DFT results

## CrB-type scandium monosilicide [Cmcm], Ta dopant on a Sc site, 1 in 14
DFT-HSE06 results
substitution energy: 0.87 eV

## nickel (Ni), substitutional Re, 1 in 27
DFT-HSE06 results
remark: doubtful: it includes the strain energy of another functional's geometry
substitution energy: -0.79 eV